DFT results

compound, space group, case, functional, remark, result
tetragonal Ag3Cu7, "P4mm, #99", "(110) surface plane, 5.8 Å thin film", r²SCAN, -, mean nearest-neighbour distance 2.516 angstrom; slab thickness d between the centres of the outermost atoms 4.117 angstrom; shortest nearest-neighbor distance 2.389 angstrom
La5Pt2, C2/c, "(001) surface, 3.6 Å film", r²SCAN, -, mean nearest-neighbour distance 2.809 angstrom; slab thickness d between the centres of the outermost atoms 3.453 angstrom; shortest nearest-neighbor distance 2.743 angstrom
tetragonal ZrMoN, "P4/nmm, #129", "(100) surface plane, 8.0 Å thin film", r²SCAN, -, mean nearest-neighbour distance 2.151 angstrom; slab thickness d between the centres of the outermost atoms 6.257 angstrom; shortest nearest-neighbor distance 2.073 angstrom
tetragonal Rh3CuGa4, "I4/mmm, #139", "(100) surface plane, 8.0 Å thin film", PBEsol, -, mean nearest-neighbour distance 2.546 angstrom; slab thickness d between the centres of the outermost atoms 6.272 angstrom; shortest nearest-neighbor distance 2.474 angstrom
rhombohedral Hg3ZnTe4, "R3m, #160", "(11-20) surface plane, 11.3 Å thin film", r²SCAN, -, mean nearest-neighbour distance 2.732 angstrom; slab thickness d between the centres of the outermost atoms 9.798 angstrom; shortest nearest-neighbor distance 2.593 angstrom
monoclinic La2ScTiO6, "P21/c, #14", "(010) surface plane, 8.5 Å thin film", HSE06, -, mean nearest-neighbour distance 2.074 angstrom; slab thickness d between the centres of the outermost atoms 7.541 angstrom; shortest nearest-neighbor distance 1.854 angstrom
tetragonal hafnium germanate (HfGeO4), "P-421m, #113", "(100) surface plane, 11.6 Å thin film", HSE06, -, mean nearest-neighbour distance 1.853 angstrom; slab thickness d between the centres of the outermost atoms 11.26 angstrom; shortest nearest-neighbor distance 1.724 angstrom
hexagonal Mg3RhAl3Si2, "P-62m, #189", "(10-10) surface plane, 5.8 Å thin film", r²SCAN, -, mean nearest-neighbour distance 2.592 angstrom; slab thickness d between the centres of the outermost atoms 4.364 angstrom; shortest nearest-neighbor distance 2.502 angstrom
monoclinic Co2Cu5, "C2/m, #12", "(100) surface plane, 4.1 Å thin film", PBEsol, -, mean nearest-neighbour distance 2.373 angstrom; slab thickness d between the centres of the outermost atoms 3.185 angstrom; shortest nearest-neighbor distance 2.176 angstrom
BaRhPd2Ga4, R-3m, "(11-20) surface, 8.5 Å film", r²SCAN, -, mean nearest-neighbour distance 2.635 angstrom; slab thickness d between the centres of the outermost atoms 7.059 angstrom; shortest nearest-neighbor distance 2.463 angstrom
orthorhombic ZrCoSi, "Pnma, #62", "(001) surface plane, 7.0 Å thin film", r²SCAN, -, mean nearest-neighbour distance 2.410 angstrom; slab thickness d between the centres of the outermost atoms 5.875 angstrom; shortest nearest-neighbor distance 2.240 angstrom
Mg4PtCu, I422, "(100) surface, 6.4 Å film", r²SCAN, -, mean nearest-neighbour distance 2.625 angstrom; slab thickness d between the centres of the outermost atoms 5.166 angstrom; shortest nearest-neighbor distance 2.603 angstrom
MgCoGa2, -, "film with its surfaces parallel to the (010) planes, roughly 7 angstroms thick, using the ordered phase's crystallographic axes, outermost gallium atoms replaced by aluminum", PBEsol, -, mean nearest-neighbour distance 2.418 angstrom; out-of-plane distance between the outermost atoms 6.754 angstrom; nearest-neighbour distance from a substitution site to the rest of the slab 2.295 angstrom
tetragonal YHfCu4, "P4/mmm, #123", "(101) surface plane, 9.3 Å thin film", r²SCAN, -, mean nearest-neighbour distance 2.588 angstrom; slab thickness d between the centres of the outermost atoms 7.629 angstrom; shortest nearest-neighbor distance 2.459 angstrom
orthorhombic LaBrI2, "Cmcm, #63", "two-dimensional crystal, 1L nanosheet", HSE06+D3, -, mean nearest-neighbour distance 3.127 angstrom; out-of-plane distance between the outermost atoms 4.212 angstrom; lattice parameter a 4.348 angstrom; cell parameter along the b axis 9.954 angstrom
tetragonal VPd, "P4/nmm, #129", "(100) surface plane, 4.6 Å thin film", r²SCAN, -, mean nearest-neighbour distance 2.380 angstrom; slab thickness d between the centres of the outermost atoms 3.632 angstrom; shortest nearest-neighbor distance 2.105 angstrom
rhombohedral HfZr2S3Se3, "R3, #146", "two-dimensional crystal, 3L", HSE06+D3, -, mean nearest-neighbour distance 2.581 angstrom; out-of-plane distance between the outermost atoms 15.27 angstrom; average interlayer distance d 6.138 angstrom
La3RuIn, -, "film with its surfaces parallel to the (10-10) planes, roughly 13 angstroms thick, using the ordered phase's crystallographic axes, outermost lanthanum atoms replaced by yttrium", PBEsol, -, mean nearest-neighbour distance 2.879 angstrom; out-of-plane distance between the outermost atoms 10.93 angstrom; nearest-neighbour distance from a substitution site to the rest of the slab 2.623 angstrom
Hf6PdGa2, P-62m, "(10-10) surface, 20.2 Å film", r²SCAN, -, mean nearest-neighbour distance 2.800 angstrom; slab thickness d between the centres of the outermost atoms 18.86 angstrom; shortest nearest-neighbor distance 2.673 angstrom
ThCr2Si2-type RbCo2Se2, -, "(101) surface plane, 11.0 Å thin film", r²SCAN, -, mean nearest-neighbour distance 2.606 angstrom; slab thickness d between the centres of the outermost atoms 10.33 angstrom; shortest nearest-neighbor distance 2.342 angstrom
orthorhombic La3Mn2N5, "Immm, #71", "(100) surface plane, 5.4 Å thin film", PBEsol, not the ground state, mean nearest-neighbour distance 2.048 angstrom; shortest nearest-neighbor distance 1.859 angstrom
YPt2Ge, Pnma, "(110) surface, 7.6 Å film", r²SCAN, -, mean nearest-neighbour distance 2.544 angstrom; slab thickness d between the centres of the outermost atoms 6.648 angstrom; shortest nearest-neighbor distance 2.415 angstrom
UIr3, Pm-3m, "(111) surface, 4.6 Å film", r²SCAN, -, mean nearest-neighbour distance 2.713 angstrom; slab thickness d between the centres of the outermost atoms 2.616 angstrom; shortest nearest-neighbor distance 2.683 angstrom
Rb2TlBr3, Immm, "(001) surface, 7.2 Å film", HSE06, -, mean nearest-neighbour distance 3.372 angstrom; slab thickness d between the centres of the outermost atoms 4.673 angstrom; shortest nearest-neighbor distance 3.365 angstrom
WMo2Cr, P4/mmm, "(110) surface, 6.5 Å film", r²SCAN, -, mean nearest-neighbour distance 2.578 angstrom; slab thickness d between the centres of the outermost atoms 4.269 angstrom; shortest nearest-neighbor distance 2.491 angstrom
Nb2TiMoC4, I-4m2, "(100) surface, 8.8 Å film", r²SCAN, -, mean nearest-neighbour distance 2.097 angstrom; slab thickness d between the centres of the outermost atoms 6.701 angstrom; shortest nearest-neighbor distance 1.961 angstrom
tetragonal YCo2Ge2, "P4/nmm, #129", "(100) surface plane, 8.0 Å thin film", r²SCAN, -, mean nearest-neighbour distance 2.422 angstrom; slab thickness d between the centres of the outermost atoms 6.447 angstrom; shortest nearest-neighbor distance 2.274 angstrom
tetragonal Sc4SiPS2, "I-4m2, #119", "(100) surface plane, 13.1 Å thin film", r²SCAN, -, mean nearest-neighbour distance 2.593 angstrom; slab thickness d between the centres of the outermost atoms 10.97 angstrom; shortest nearest-neighbor distance 2.514 angstrom
trigonal YAgS2, "P3m1, #156", "(11-20) surface plane, 10.0 Å thin film", HSE06, -, mean nearest-neighbour distance 2.511 angstrom; slab thickness d between the centres of the outermost atoms 8.339 angstrom; shortest nearest-neighbor distance 2.371 angstrom
orthorhombic La4SSe5, "Immm, #71", "(100) surface plane, 6.5 Å thin film", r²SCAN, -, mean nearest-neighbour distance 2.881 angstrom; slab thickness d between the centres of the outermost atoms 4.657 angstrom; shortest nearest-neighbor distance 2.842 angstrom
Y5ScAl4, P4/mmm, "(110) surface, 10.1 Å film", r²SCAN, -, mean nearest-neighbour distance 3.093 angstrom; slab thickness d between the centres of the outermost atoms 8.076 angstrom; shortest nearest-neighbor distance 3.003 angstrom
orthorhombic WMo2Si6, "Fmmm, #69", "(001) surface plane, 6.8 Å thin film", r²SCAN, -, mean nearest-neighbour distance 2.541 angstrom; slab thickness d between the centres of the outermost atoms 4.532 angstrom; shortest nearest-neighbor distance 2.521 angstrom